Calculated properties

Within HSE06, triclinic C10H7F2MnO2 (P-1) is found to have a calculated lowest direct bandgap of 4.72 eV and a calculated band gap including spin-orbit coupling of 4.68 eV.
Within HSE06, monoclinic KSnF5 (C2/c) is found to have a calculated lowest direct bandgap of 7.21 eV, a calculated band gap including spin-orbit coupling of 7.21 eV and a calculated lowest direct bandgap including spin-orbit interaction of 7.21 eV.